DFT results

formula; symmetry; system; method; result
Al15Ag2NiTi3; Cm, monoclinic; -; PBEsol; E_f -0.13 eV atom⁻¹
Bi2Ba5O2; C2/m, monoclinic; -; HSE06; cell volume per atom 35.0 Å^3/atom
Sn4NiSb5; Fmmm, orthorhombic; -; HSE06; cell volume per atom 26.5 Å^3/atom
Zn2AuLa3 (110) surface; P4/mmm, tetragonal; 5.3 Å film; HSE06; E_vac − EF 2.81 eV